Calculations on trigonal K2FrF3 [P-3m1, no. 164] with r2SCAN shifted to the HSE06 gap yield a static refractive index n(0) of 1.49, a high-frequency relative permittivity of 2.22, a refractive index at 589 nm of 1.50, a long-wavelength refractive-index anisotropy of 0.014, a birefringence Δn at 589 nm of 0.014 and an Abbe value of 79.